First-principles data

HISS predicts that lithium substituting for gallium ($\mathrm{Li_{Ga}}$) in beta-Ga$_2$O$_3$ [No. 12] (Ga site with O coordination number 4 and average bond distance 1.84 Å, supercell moment 2 μB for charge 0, 1 μB for charge -1) (remark: the host also self-traps holes; such values missed their lab check) has a vertical emission energy if radiative (hole capture at charge -1) of 0.61 eV and a vertical photoionization energy (hole release from charge 0) of 3.45 eV.
HSE06 gives Cr on Hf's site in monoclinic HfO2 [P21/c] (net spin 2 μB at charge +2 and 1 μB at charge +1) (remark: the same atoms are lower as another defect; such energies were too low in their lab check) a vertical emission energy if radiative (electron capture at charge +2) of 4.22 eV.
HSE06 predicts that the calcium interstitial ($\mathrm{Ca_{i}}$) in diamond cubic Si (total magnetic moment 0 μB for q = +2 and 1 μB for q = +1) (remark: such energies were too low in their lab check) has a vertical emission energy if radiative (electron capture at charge +2) of 0.23 eV, a vertical photoionization energy (electron release from charge +1) of 0.27 eV, a vertical emission energy if radiative (hole capture at charge +1) of 0.87 eV and a vertical photoionization energy (hole release from charge +2) of 0.91 eV.
DD-r²SCAN predicts that interstitial silicon ($\mathrm{Si_{i}}$) in β-Si$_3$N$_4$ [No. 176] (spin-polarized, total moment 1 μB at charge state -3 and 0 μB at charge state -4, not the lowest-energy structure but a metastable one at charge state -4) (remark: an unsure charge correction; such values missed their lab check) has a vertical emission energy if radiative (electron capture at charge -3) of 0.05 eV, a vertical photoionization energy (electron release from charge -4) of 1.35 eV, a vertical emission energy if radiative (hole capture at charge -4) of 5.60 eV and a vertical photoionization energy (hole release from charge -3) of 6.90 eV.